Relaxed structures from a DFT study of these cases:
- an O dangling bond (backed by two Al) with F in place of the O near the interface of amorphous Al2O3 on monolayer WSe2
- an O dangling bond (backed by two Al) near the interface of amorphous Al2O3 on monolayer WSe2

They can include metastable forms and reference structures, such as a clean host or a free molecule. Learned potentials proposed many of the starting structures, and made any amorphous part.

A periodic cell (Al64FH7O99Se32W16), relaxed in r2SCAN+rVV10:
219
Lattice="13.1978 0 0 0 11.4296 0 0 0 19.3007" pbc="T T T"
Se 5.625 9.571 1.544
Se 0.696 0.98 1.625
Se 3.973 0.996 1.575
Se 7.29 1.006 1.574
Se 10.589 1.003 1.618
Se 2.32 3.841 1.585
Se 5.631 3.842 1.581
Se 8.929 3.863 1.617
Se 12.216 3.879 1.649
Se 0.666 6.709 1.599
Se 3.977 6.688 1.551
Se 7.291 6.694 1.563
Se 10.58 6.729 1.622
Se 2.32 9.57 1.564
Se 8.939 9.574 1.57
Se 12.226 9.582 1.594
W 5.63 0.045 3.228
W 2.34 5.747 3.24
W 5.631 5.755 3.234
W 0.684 8.624 3.249
W 3.977 8.601 3.207
W 7.27 8.61 3.212
W 2.346 0.034 3.259
W 8.922 0.041 3.252
W 12.24 0.043 3.28
W 0.689 2.898 3.281
W 3.976 2.897 3.251
W 7.278 2.899 3.261
W 10.569 2.906 3.289
W 8.925 5.766 3.271
W 12.221 5.773 3.292
W 10.579 8.629 3.266
Se 0.707 0.989 4.935
Se 3.994 0.99 4.918
Se 7.267 0.988 4.916
Se 10.568 0.984 4.939
Se 2.341 3.855 4.934
Se 5.623 3.857 4.918
Se 8.91 3.857 4.945
Se 0.702 6.715 4.908
Se 3.985 6.708 4.891
Se 7.262 6.727 4.907
Se 10.567 6.734 4.946
Se 2.356 9.549 4.903
Se 5.612 9.558 4.871
Se 8.892 9.555 4.891
Se 12.238 9.57 4.933
Se 12.232 3.856 4.956
H 1.412 7.484 7.035
H 9.559 6.218 7.433
O 12.384 0.546 7.686
H 7.455 8.442 7.741
O 6.981 9.292 7.788
O 9.727 10.253 7.758
F 1.501 10.479 7.845
O 1.401 2.277 7.918
O 9.467 5.41 7.943
Al 10.646 0.395 8.04
O 1.34 7.607 7.998
O 6.872 6.093 8.134
O 4.226 7.459 8.116
O 9.101 1.102 8.229
O 6.604 0.381 8.294
O 11.627 3.171 8.338
O 7.076 3.354 8.315
O 12.059 5.951 8.345
O 12.15 8.939 8.35
O 4.288 1.895 8.39
Al 8.039 10.842 8.358
Al 12.979 2.15 8.451
O 4.396 4.692 8.529
Al 5.327 8.891 8.483
O 4.205 10.245 8.605
Al 13.005 10.53 8.605
Al 5.38 3.254 8.694
Al 12.876 7.352 8.729
Al 10.922 4.699 8.831
Al 7.947 4.93 8.81
Al 5.367 6.262 8.892
Al 5.042 0.366 8.971
Al 2.738 7.274 9.045
Al 2.611 1.98 9.055
Al 8.266 2.307 9.113
Al 10.572 9.419 9.051
Al 2.459 10.219 9.387
O 9.315 3.674 9.541
O 11.363 10.999 9.645
O 5.934 7.978 9.828
O 2.305 5.793 9.864
O 9.765 8.168 9.877
O 2.689 0.436 9.99
O 0.733 10.057 10.036
O 8.36 10.436 10.1
O 13.153 1.694 10.223
Al 3.605 4.559 10.194
O 2.876 8.611 10.224
O 2.483 3.13 10.436
O 5.283 3.336 10.525
O 0.115 7.387 10.477
O 7.716 1.695 10.639
O 4.912 5.874 10.65
O 5.082 0.577 10.718
O 7.592 4.985 10.661
O 10.642 5.465 10.655
Al 11.943 0.685 11.144
Al 1.003 5.933 11.123
Al 8.514 8.915 11.117
Al 9.224 4.4 11.245
O 0.059 4.408 11.262
Al 10.686 7.212 11.284
Al 8.541 0.236 11.442
Al 13.17 9.17 11.388
Al 6.122 1.764 11.544
Al 0.909 2.742 11.499
Al 5.74 7.613 11.504
Al 6.019 4.702 11.587
Al 3.502 0.558 11.651
O 10.225 0.881 11.652
O 11.446 8.815 11.708
O 9.069 7.409 11.977
Al 2.971 8.592 12.019
O 6.887 8.881 12.028
O 10.432 3.428 12.157
Al 11.72 4.676 12.172
O 12.624 10.792 12.242
O 3.582 10.303 12.395
O 1.855 0.97 12.532
O 2.016 6.191 12.488
O 9.06 10.044 12.487
O 7.043 0.385 12.555
O 12.54 1.803 12.644
O 6.593 3.243 12.647
O 6.436 6.307 12.646
O 4.379 7.744 12.647
O 1.291 8.823 12.56
O 11.665 6.431 12.657
O 4.302 1.836 12.792
O 4.503 4.722 13.024
O 1.79 3.423 13.062
O 8.74 5.059 13.13
Al 10.818 9.958 13.074
Al 10.581 1.877 13.221
Al 8.097 6.699 13.169
Al 0.302 0.465 13.478
Al 7.36 9.61 13.61
Al 2.63 5.076 13.71
O 8.723 2.155 13.778
O 12.214 4.248 13.828
Al 5.002 6.42 13.815
Al 2.733 1.919 13.888
Al 5.191 3.169 13.915
Al 7.944 3.723 13.901
O 10.804 0.038 14.053
Al 7.498 0.956 14.141
Al 3.942 10.336 14.126
Al 11.807 7.026 14.292
Al 1.171 8.935 14.299
Al 0.481 3.517 14.372
O 7.89 7.989 14.358
O 10.971 8.647 14.378
O 5.573 9.919 14.622
O 0.486 10.514 14.713
O 3.564 6.154 14.837
O 2.874 9.062 14.845
O 7.926 10.83 14.796
O 3.323 0.417 14.861
O 0.939 1.828 14.853
O 6.134 1.769 14.93
O 6.546 4.274 14.863
O 10.98 2.283 14.977
O 3.659 3.159 14.951
O 1.407 4.876 15.037
O 0.21 7.604 14.955
Al 11.208 4.023 15.323
O 11.099 5.909 15.481
O 5.843 6.916 15.464
Al 10.642 0.617 15.737
O 9.405 4.14 15.922
Al 7.564 7.601 16.101
Al 10.566 8.908 16.123
O 12.798 3.58 16.243
O 8.961 1.168 16.417
Al 4.392 6.397 16.352
Al 5.766 10.112 16.403
O 12.247 0.496 16.548
O 9.412 7.67 16.534
O 9.931 10.442 16.541
Al 0.195 10.546 16.544
Al 8.239 10.877 16.549
Al 3.214 0.487 16.636
Al 6.619 4.667 16.568
Al 6.081 1.73 16.706
Al 0.288 1.831 16.664
Al 3.617 3.446 16.711
Al 0.885 4.784 16.711
Al 9.655 5.897 16.678
Al 3.029 8.929 16.664
Al 0.188 7.774 16.779
O 7.182 9.183 16.829
O 7.769 5.942 16.891
O 12.153 9.039 16.892
Al 8.965 2.789 17.024
O 4.842 4.759 16.996
O 1.344 9.141 17.009
O 4.069 10.354 16.964
O 6.595 0.117 17.086
O 1.511 0.471 17.08
O 4.33 1.838 17.158
O 7.151 3.071 17.262
O 2.018 3.582 17.341
O 3.737 7.57 17.368
O 0.378 6.235 17.478
O 10.235 2.835 18.226
O 10.487 5.442 18.163
H 11.394 5.767 18.232
H 11.784 2.345 18.349
O 12.786 2.155 18.401
H 10.42 3.796 18.399
H 13.176 2.868 18.925

A periodic cell (Al64FH7O99Se32W16), relaxed in r2SCAN+rVV10:
219
Lattice="13.1978 0 0 0 11.4296 0 0 0 19.3007" pbc="T T T"
Se 0.763 0.896 1.631
Se 4.045 0.91 1.588
Se 7.363 0.921 1.592
Se 10.661 0.919 1.635
Se 2.392 3.756 1.605
Se 5.703 3.755 1.6
Se 9 3.776 1.638
Se 0.741 6.621 1.612
Se 4.048 6.597 1.569
Se 7.364 6.607 1.582
Se 10.656 6.642 1.642
Se 2.389 9.479 1.579
Se 5.7 9.484 1.556
Se 9.013 9.488 1.586
Se 12.302 9.492 1.613
Se 12.288 3.797 1.674
W 4.053 8.512 3.217
W 7.344 8.525 3.228
W 5.702 11.386 3.241
W 0.762 2.808 3.296
W 4.048 2.81 3.268
W 7.35 2.813 3.281
W 10.641 2.82 3.309
W 2.405 5.664 3.261
W 5.702 5.669 3.252
W 8.998 5.68 3.289
W 12.304 5.692 3.31
W 0.757 8.526 3.27
W 10.651 8.545 3.281
W 2.414 11.377 3.268
W 8.995 11.384 3.269
W 12.315 11.387 3.295
Se 4.062 0.899 4.929
Se 7.337 0.898 4.932
Se 5.692 3.771 4.936
Se 0.771 6.624 4.945
Se 4.056 6.623 4.91
Se 7.334 6.642 4.922
Se 2.436 9.459 4.907
Se 5.682 9.471 4.885
Se 8.967 9.469 4.909
Se 12.31 9.48 4.95
Se 0.78 0.9 4.953
Se 10.642 0.897 4.955
Se 2.412 3.768 4.95
Se 8.983 3.772 4.965
Se 12.308 3.77 4.972
Se 10.645 6.649 4.96
H 9.597 6.252 7.411
H 1.427 8.583 7.576
F 1.284 10.257 7.562
O 12.426 0.548 7.748
H 7.473 8.446 7.721
O 7.004 9.293 7.829
O 9.767 10.236 7.803
O 1.402 2.324 7.929
O 9.506 5.459 7.945
O 1.382 7.695 8.005
Al 10.697 0.365 8.066
O 6.877 6.073 8.093
O 9.142 1.089 8.214
O 4.279 7.498 8.176
O 6.599 0.358 8.321
O 7.117 3.353 8.288
O 4.312 1.893 8.381
O 11.636 3.18 8.366
O 12.136 5.934 8.394
Al 8.062 10.846 8.364
Al 12.987 2.156 8.472
O 4.428 4.695 8.504
O 12.207 8.942 8.453
Al 5.4 8.883 8.613
Al 13.159 10.516 8.636
Al 5.416 3.253 8.659
Al 12.938 7.356 8.733
Al 10.947 4.718 8.835
Al 7.974 4.948 8.783
Al 5.402 6.261 8.906
Al 2.625 1.97 9.029
Al 2.756 7.276 9.03
O 4.292 10.175 9.04
Al 5.055 0.377 9.051
Al 8.333 2.33 9.068
Al 10.628 9.423 9.102
O 9.334 3.719 9.519
O 11.409 10.994 9.695
O 2.264 5.742 9.771
O 6.061 7.884 9.873
O 9.767 8.188 9.899
O 2.723 0.5 10.021
Al 3.612 4.548 10.137
O 0.921 10.015 10.095
O 8.343 10.453 10.111
O 13.164 1.692 10.244
Al 2.778 10.147 10.27
O 2.523 3.117 10.454
O 5.341 3.384 10.498
O 0.118 7.348 10.512
O 2.935 8.325 10.464
O 7.815 1.743 10.612
O 7.593 5.02 10.641
O 10.637 5.487 10.668
O 4.844 5.884 10.663
O 5.12 0.769 10.757
Al 0.951 5.83 11.003
Al 11.946 0.68 11.147
Al 8.469 8.923 11.104
Al 9.207 4.419 11.237
O 0.028 4.36 11.271
Al 10.671 7.237 11.295
Al 8.557 0.246 11.439
Al 13.192 9.171 11.404
Al 6.261 1.875 11.496
Al 0.918 2.692 11.527
Al 5.679 7.659 11.546
Al 3.524 0.85 11.632
Al 6.025 4.747 11.576
O 10.231 0.871 11.668
O 11.455 8.837 11.733
O 9.049 7.443 11.985
O 6.831 8.93 12.028
O 10.4 3.438 12.148
Al 2.706 7.76 12.145
O 3.476 10.501 12.124
Al 11.683 4.688 12.169
O 12.688 10.809 12.223
O 2.05 6.129 12.401
O 7.064 0.464 12.524
O 1.786 1.121 12.494
O 9.023 10.049 12.492
O 6.419 6.333 12.642
O 1.267 8.72 12.604
O 12.483 1.815 12.666
O 6.604 3.303 12.653
O 11.64 6.444 12.67
O 4.22 1.985 12.846
O 4.352 7.739 12.755
O 4.492 4.758 13.048
O 1.753 3.495 13.081
O 8.735 5.097 13.137
Al 10.764 9.952 13.09
Al 10.566 1.893 13.214
Al 8.081 6.724 13.167
Al 0.27 0.504 13.472
Al 7.308 9.632 13.601
O 8.71 2.191 13.783
O 12.165 4.267 13.83
Al 2.67 4.992 13.775
Al 2.679 1.976 13.909
Al 5.179 3.207 13.908
Al 5.03 6.4 13.87
Al 3.857 10.327 13.877
Al 7.984 3.781 13.987
O 10.785 0.033 14.059
Al 7.478 1.001 14.128
Al 11.759 7.039 14.302
Al 1.113 8.982 14.322
Al 0.436 3.569 14.385
O 7.833 8.006 14.357
O 10.916 8.652 14.395
O 5.498 9.967 14.484
O 0.444 10.564 14.702
O 3.266 0.407 14.757
O 3.535 6.171 14.841
O 2.84 9.095 14.765
O 7.858 10.858 14.779
O 6.101 1.817 14.908
O 0.918 1.881 14.857
O 6.511 4.33 14.868
O 10.946 2.296 14.982
O 3.596 3.259 14.955
O 1.357 4.939 15.04
O 0.157 7.631 14.961
Al 11.157 4.036 15.318
O 11.034 5.915 15.48
O 5.801 6.934 15.506
Al 10.603 0.635 15.737
O 9.3 4.146 15.843
Al 7.518 7.629 16.104
Al 10.524 8.936 16.14
O 12.754 3.614 16.24
Al 5.712 10.167 16.271
O 8.901 1.186 16.384
Al 4.334 6.419 16.377
Al 3.175 0.487 16.541
O 12.212 0.532 16.547
O 9.363 7.699 16.544
O 9.875 10.467 16.541
Al 0.16 10.588 16.536
Al 8.18 10.899 16.533
Al 6.567 4.699 16.583
Al 3.004 8.964 16.587
Al 6.028 1.759 16.682
Al 0.263 1.866 16.667
Al 3.563 3.473 16.73
Al 0.832 4.825 16.72
Al 9.594 5.923 16.665
Al 0.148 7.811 16.783
O 7.106 9.224 16.767
O 7.728 5.966 16.896
O 12.116 9.079 16.899
O 1.315 9.177 16.932
O 4.038 10.377 16.89
O 6.532 0.144 17.034
O 1.486 0.494 17.04
Al 8.906 2.801 16.995
O 4.791 4.784 17.019
O 4.27 1.85 17.097
O 7.098 3.093 17.254
O 1.958 3.611 17.34
O 3.642 7.6 17.347
O 0.318 6.272 17.484
O 10.417 5.426 18.134
O 10.203 2.838 18.16
H 11.314 5.768 18.234
H 11.772 2.333 18.348
O 12.77 2.156 18.402
H 10.38 3.794 18.366
H 13.146 2.853 18.962

A periodic cell (Al64FH7O99Se32W16), relaxed in r2SCAN+rVV10:
219
Lattice="13.1978 0 0 0 11.4296 0 0 0 19.3007" pbc="T T T"
Se 0.595 0.879 1.648
Se 3.877 0.893 1.601
Se 7.194 0.903 1.61
Se 2.219 3.738 1.612
Se 5.537 3.738 1.611
Se 8.836 3.761 1.65
Se 0.565 6.605 1.621
Se 3.878 6.586 1.575
Se 7.192 6.592 1.591
Se 2.222 9.467 1.591
Se 5.527 9.47 1.574
Se 8.84 9.475 1.601
Se 12.129 9.48 1.62
Se 10.491 0.908 1.672
Se 12.113 3.779 1.684
Se 10.48 6.629 1.653
W 3.879 8.496 3.235
W 7.171 8.506 3.241
W 0.589 2.796 3.31
W 3.878 2.793 3.278
W 7.184 2.798 3.296
W 10.473 2.824 3.334
W 2.238 5.647 3.264
W 5.531 5.654 3.26
W 8.825 5.667 3.303
W 12.126 5.676 3.322
W 0.585 8.517 3.274
W 10.481 8.531 3.294
W 2.248 11.363 3.284
W 5.531 11.372 3.26
W 8.812 11.361 3.293
W 12.159 11.363 3.313
Se 3.893 0.889 4.946
Se 5.522 3.757 4.945
Se 0.605 6.611 4.942
Se 3.883 6.603 4.917
Se 7.159 6.625 4.935
Se 2.258 9.446 4.927
Se 8.792 9.44 4.923
Se 5.512 9.453 4.902
Se 0.622 0.889 4.965
Se 7.16 0.888 4.953
Se 10.478 0.878 4.962
Se 2.244 3.756 4.96
Se 8.808 3.768 4.986
Se 12.144 3.766 4.992
Se 10.471 6.636 4.973
Se 12.145 9.458 4.963
H 1.454 7.715 7.038
H 9.561 6.311 7.483
Al 10.565 0.461 7.561
O 12.319 0.587 7.689
O 9.738 10.287 7.705
H 7.469 8.461 7.765
O 7 9.314 7.791
O 1.379 2.263 7.909
O 9.477 5.475 7.949
F 1.474 10.572 7.859
O 1.36 7.7 8.002
O 9.098 1.146 8.124
O 6.884 6.123 8.132
O 4.24 7.484 8.093
O 6.603 0.391 8.289
O 11.67 3.279 8.286
O 7.1 3.383 8.299
O 12.066 6.045 8.306
O 12.159 9.015 8.316
O 4.295 1.924 8.371
Al 8.048 10.873 8.352
Al 12.951 2.184 8.456
O 4.413 4.711 8.51
Al 5.334 8.92 8.471
O 4.206 10.272 8.577
Al 5.401 3.274 8.681
Al 12.88 7.441 8.713
Al 12.976 10.605 8.672
Al 10.956 4.782 8.813
Al 7.963 4.96 8.806
Al 5.376 6.288 8.883
Al 5.038 0.391 8.962
Al 2.611 2.004 9.037
Al 2.756 7.317 9.033
Al 8.315 2.341 9.077
Al 10.6 9.544 9.064
Al 2.464 10.252 9.373
O 9.348 3.71 9.518
O 2.308 5.83 9.83
O 5.932 8.004 9.818
O 11.469 10.963 9.755
O 9.844 8.242 9.88
O 2.723 0.467 9.981
O 0.775 10.076 10.048
O 8.433 10.471 10.077
O 13.157 1.725 10.217
Al 3.604 4.594 10.165
O 2.914 8.643 10.215
O 2.493 3.163 10.412
O 5.322 3.347 10.507
O 0.114 7.422 10.468
O 7.764 1.711 10.596
O 10.678 5.504 10.637
O 4.919 5.885 10.633
O 5.113 0.601 10.708
O 7.619 5.009 10.65
Al 11.957 0.689 11.135
Al 1.016 5.97 11.102
Al 8.578 8.948 11.109
Al 9.262 4.435 11.223
O 0.081 4.44 11.254
Al 10.74 7.251 11.278
Al 8.591 0.272 11.428
Al 13.193 9.217 11.401
Al 6.17 1.792 11.506
Al 0.919 2.768 11.493
Al 5.778 7.663 11.499
Al 3.532 0.59 11.643
Al 6.035 4.727 11.567
O 10.253 0.922 11.67
O 11.493 8.828 11.775
O 9.105 7.428 11.95
Al 3.005 8.63 12.006
O 6.937 8.921 12.007
O 10.459 3.463 12.149
Al 11.749 4.704 12.174
O 12.661 10.826 12.268
O 3.617 10.336 12.387
O 7.092 0.425 12.531
O 1.886 0.996 12.527
O 2.049 6.208 12.458
O 9.103 10.072 12.485
O 12.578 1.841 12.644
O 6.626 3.264 12.624
O 6.468 6.343 12.622
O 4.412 7.778 12.635
O 1.328 8.848 12.557
O 11.688 6.449 12.664
O 4.326 1.867 12.783
O 4.543 4.748 13.011
O 1.82 3.45 13.051
O 8.771 5.089 13.12
Al 8.132 6.728 13.148
Al 10.86 9.986 13.095
Al 10.62 1.914 13.223
Al 0.336 0.498 13.478
Al 7.418 9.639 13.594
Al 2.659 5.104 13.692
O 8.758 2.191 13.783
O 12.244 4.273 13.83
Al 5.036 6.448 13.796
Al 2.765 1.947 13.878
Al 5.22 3.188 13.896
Al 7.963 3.748 13.863
O 10.839 0.068 14.065
Al 7.533 0.987 14.123
Al 3.98 10.367 14.116
Al 11.838 7.061 14.292
O 7.935 8.017 14.343
Al 1.209 8.97 14.294
Al 0.514 3.544 14.361
O 11 8.677 14.401
O 5.613 9.952 14.607
O 0.527 10.547 14.72
O 6.583 4.296 14.845
O 3.598 6.183 14.819
O 2.914 9.092 14.839
O 7.966 10.865 14.784
O 3.359 0.446 14.854
O 6.166 1.792 14.915
O 0.977 1.859 14.852
O 3.693 3.188 14.94
O 11.019 2.314 14.983
O 1.44 4.906 15.023
O 0.246 7.64 14.952
Al 11.248 4.056 15.331
O 5.883 6.942 15.442
O 11.145 5.944 15.49
Al 10.681 0.649 15.745
O 9.466 4.174 15.955
Al 7.605 7.628 16.087
Al 10.604 8.937 16.142
O 12.84 3.611 16.249
Al 4.433 6.425 16.332
O 9.004 1.199 16.426
Al 5.805 10.143 16.386
Al 6.661 4.693 16.548
O 9.447 7.699 16.545
Al 0.238 10.577 16.547
Al 8.277 10.91 16.54
Al 3.255 0.517 16.627
O 12.287 0.528 16.559
O 9.967 10.471 16.552
Al 6.121 1.76 16.69
Al 0.328 1.861 16.659
Al 3.66 3.478 16.698
Al 0.929 4.819 16.701
Al 9.7 5.926 16.686
Al 3.071 8.958 16.655
Al 0.229 7.806 16.775
O 7.218 9.211 16.813
O 7.805 5.97 16.88
O 12.195 9.07 16.905
Al 9.01 2.818 17.035
O 4.885 4.789 16.98
O 1.388 9.171 17.009
O 4.11 10.384 16.957
O 6.634 0.147 17.075
O 1.554 0.505 17.081
O 4.371 1.869 17.15
O 7.19 3.1 17.252
O 2.067 3.627 17.34
O 3.784 7.598 17.354
O 0.428 6.268 17.476
O 10.535 5.478 18.175
H 11.443 5.801 18.234
O 10.265 2.858 18.258
O 12.849 2.192 18.41
H 11.85 2.38 18.37
H 10.455 3.819 18.421
H 0.055 2.913 18.913

A periodic cell (Al64FH7O99Se32W16), relaxed in HSE06+D3(BJ):
219
Lattice="13.1978 0 0 0 11.4296 0 0 0 19.3007" pbc="T T T"
Se 3.944 0.936 1.62
Se 7.257 0.943 1.626
Se 2.29 3.78 1.63
Se 5.601 3.78 1.63
Se 0.632 6.646 1.644
Se 3.947 6.627 1.598
Se 7.259 6.632 1.614
Se 2.288 9.51 1.609
Se 5.594 9.51 1.595
Se 8.906 9.512 1.621
Se 12.191 9.52 1.638
Se 0.659 0.922 1.662
Se 10.553 0.944 1.664
Se 8.897 3.799 1.665
Se 12.183 3.816 1.694
Se 10.547 6.664 1.669
W 3.943 8.54 3.241
W 7.239 8.548 3.25
W 0.657 2.838 3.309
W 3.944 2.835 3.284
W 7.246 2.837 3.297
W 10.538 2.845 3.323
W 2.307 5.686 3.271
W 5.598 5.694 3.269
W 8.893 5.703 3.306
W 12.19 5.711 3.325
W 0.652 8.563 3.279
W 10.546 8.568 3.299
W 2.312 11.404 3.286
W 5.597 11.412 3.265
W 8.889 11.409 3.289
W 12.207 11.412 3.308
Se 0.675 0.928 4.947
Se 3.958 0.928 4.935
Se 7.234 0.926 4.938
Se 5.589 3.795 4.937
Se 3.951 6.647 4.91
Se 0.673 6.655 4.926
Se 7.229 6.664 4.927
Se 2.322 9.491 4.918
Se 5.578 9.495 4.893
Se 8.863 9.492 4.915
Se 12.207 9.509 4.947
Se 10.538 0.922 4.957
Se 2.308 3.795 4.95
Se 8.879 3.795 4.965
Se 12.202 3.794 4.971
Se 10.535 6.673 4.963
H 1.395 7.435 7.043
H 9.553 6.215 7.432
O 12.378 0.571 7.702
H 7.445 8.473 7.753
O 6.973 9.317 7.807
O 9.728 10.267 7.769
O 1.398 2.287 7.93
F 1.497 10.495 7.853
Al 10.645 0.4 8.042
O 9.463 5.417 7.951
O 1.335 7.603 7.995
O 4.224 7.473 8.113
O 9.111 1.118 8.234
O 6.872 6.099 8.152
O 6.612 0.401 8.311
O 7.082 3.365 8.322
O 4.295 1.914 8.388
O 11.65 3.216 8.356
O 12.041 5.995 8.352
O 12.156 8.966 8.365
Al 8.043 10.863 8.375
Al 12.98 2.174 8.464
O 4.4 4.703 8.525
Al 5.318 8.906 8.486
O 4.21 10.267 8.606
Al 13.004 10.557 8.62
Al 5.387 3.271 8.696
Al 12.876 7.378 8.739
Al 10.927 4.729 8.837
Al 7.947 4.938 8.821
Al 5.367 6.277 8.895
Al 5.046 0.386 8.972
Al 2.737 7.292 9.043
Al 2.619 2.002 9.053
Al 8.274 2.323 9.114
Al 10.579 9.443 9.063
Al 2.463 10.245 9.385
O 9.319 3.69 9.548
O 11.368 11.02 9.65
O 5.915 7.989 9.825
O 2.314 5.813 9.863
O 9.787 8.191 9.893
O 2.703 0.458 9.985
O 0.74 10.085 10.04
O 8.386 10.45 10.105
O 13.157 1.715 10.23
Al 3.61 4.578 10.184
O 2.877 8.637 10.211
O 2.49 3.153 10.428
O 5.291 3.347 10.519
O 0.127 7.403 10.481
O 7.732 1.703 10.635
O 4.914 5.878 10.643
O 5.088 0.597 10.716
O 7.598 4.994 10.663
O 10.649 5.483 10.66
Al 1.015 5.948 11.124
Al 8.546 8.934 11.125
Al 11.953 0.707 11.152
Al 9.233 4.423 11.246
O 0.068 4.427 11.264
Al 10.702 7.229 11.292
Al 8.56 0.254 11.441
Al 13.183 9.19 11.385
Al 6.14 1.776 11.528
Al 0.919 2.762 11.494
Al 5.754 7.635 11.498
Al 3.51 0.585 11.643
Al 6.019 4.713 11.575
O 10.236 0.904 11.653
O 11.466 8.83 11.716
O 9.086 7.424 11.979
Al 2.987 8.628 12.005
O 6.912 8.894 12.011
O 10.437 3.452 12.162
Al 11.729 4.691 12.172
O 12.632 10.811 12.24
O 3.591 10.331 12.381
O 7.059 0.397 12.54
O 1.862 0.994 12.517
O 2.029 6.189 12.482
O 1.309 8.84 12.546
O 9.08 10.063 12.486
O 12.547 1.819 12.64
O 6.597 3.248 12.627
O 6.439 6.327 12.626
O 4.387 7.766 12.624
O 11.675 6.443 12.657
O 4.303 1.854 12.781
O 4.521 4.734 13.007
O 1.799 3.435 13.052
O 8.732 5.075 13.113
Al 10.838 9.98 13.07
Al 10.592 1.898 13.217
Al 8.095 6.716 13.15
Al 0.315 0.488 13.465
Al 7.376 9.63 13.591
Al 2.642 5.082 13.7
O 8.729 2.174 13.769
O 12.226 4.259 13.824
Al 5.005 6.43 13.788
Al 2.74 1.94 13.868
Al 5.196 3.179 13.892
Al 7.937 3.731 13.86
O 10.815 0.06 14.041
Al 7.506 0.975 14.121
Al 3.952 10.365 14.107
Al 11.816 7.049 14.283
O 7.896 8.009 14.334
Al 1.185 8.959 14.282
Al 0.493 3.531 14.362
O 10.987 8.669 14.369
O 5.583 9.95 14.59
O 0.502 10.536 14.69
O 3.33 0.441 14.837
O 0.946 1.842 14.835
O 6.558 4.282 14.833
O 3.579 6.164 14.815
O 2.889 9.087 14.815
O 7.931 10.852 14.775
O 6.143 1.785 14.905
O 3.668 3.179 14.928
O 0.22 7.631 14.929
O 10.989 2.3 14.972
O 1.419 4.887 15.02
Al 11.224 4.042 15.315
O 5.859 6.923 15.427
O 11.118 5.928 15.47
Al 10.65 0.631 15.721
O 9.439 4.162 15.925
Al 7.579 7.621 16.071
Al 10.581 8.927 16.11
O 12.825 3.591 16.231
Al 4.416 6.415 16.321
O 8.98 1.183 16.406
Al 5.783 10.142 16.364
O 12.258 0.503 16.524
Al 6.64 4.685 16.529
O 9.425 7.688 16.508
O 9.938 10.457 16.521
Al 0.212 10.562 16.513
Al 8.251 10.898 16.523
Al 3.225 0.514 16.607
Al 0.285 1.836 16.638
Al 3.05 8.953 16.629
Al 6.097 1.753 16.676
Al 3.641 3.472 16.686
Al 0.911 4.804 16.695
Al 9.671 5.916 16.663
Al 0.205 7.795 16.749
O 7.189 9.204 16.795
O 7.783 5.964 16.851
O 12.173 9.058 16.872
O 4.084 10.381 16.925
Al 8.985 2.806 17.006
O 4.869 4.78 16.966
O 1.363 9.161 16.97
O 6.61 0.14 17.058
O 1.523 0.495 17.053
O 4.346 1.859 17.129
O 7.169 3.091 17.228
O 2.062 3.64 17.337
O 3.766 7.599 17.323
O 0.405 6.261 17.445
O 10.229 2.853 18.23
O 10.481 5.475 18.159
H 11.382 5.796 18.234
H 11.799 2.355 18.347
O 12.79 2.158 18.384
H 10.406 3.809 18.402
H 13.191 2.841 18.933
